First-principles data

crystal; case; method; remark; mean initial-state ΔE_B(O 1s) for the 4 sites with 3 In + 1 Ga coordination (zero at the mean of all O sites) [eV]; mean initial-state ΔE_B(O 1s) for the 4 sites with 3 In + 1 Zn coordination (zero at the mean of all O sites) [eV]; mean initial-state ΔE_B(O 1s) for the 9 sites with 1 In + 2 Ga coordination (zero at the mean of all O sites) [eV]; initial-state ⟨ΔE_B⟩ for O 1s (15 sites coordinated by 1 In, 1 Ga and 1 Zn, relative to ⟨E_B⟩ of all O sites) [eV]; initial-state ⟨ΔE_B⟩ for O 1s (7 sites coordinated by 1 In, 1 Ga and 2 Zn, relative to ⟨E_B⟩ of all O sites) [eV]; mean initial-state ΔE_B(O 1s) for the 5 sites with 1 In + 2 Zn coordination (zero at the mean of all O sites) [eV]
underdense amorphous InGaZnO₄ of density 5.24 g/cm³; 96 O atoms, undefected host, quenched structure no. 6; r2SCAN; "not checked against measurements; a learned potential made the glass"; 0.30; 0.19; 0.23; -0.26; -0.05; -0.54